When DyPd5Ga (P4/mmm) is calculated with r²SCAN, the mean energy of a set of vacancies is 1.60 eV.

We ran r²SCAN on Sr3Hg3Sn2 (Cmcm) and found that its mean energy of a set of vacancies is 1.03 eV.